Calculations on Rb5Fe3O6 (I-42d) with r2SCAN+U yield a magnetisation of 0.13 T.
With r2SCAN, we obtain for TiTa₂Si (No. 63) a states at Fermi level with spin-orbit coupling of 0.61 per eV per atom and a cohesive energy with spin-orbit coupling of 6.50 eV/atom.
Calculations on Ag3SbS4 (I-42m) with r2SCAN yield a volume of 24.3 Å³/atom.
Calculations on Ba2PtAuAl4 (Amm2) with r2SCAN yield an absorption of a small sphere in water (400 to 700 nm) of 24 μm²/μm³ and an absorption of a small sphere in water (700 to 1350 nm) of 7.5 μm²/μm³.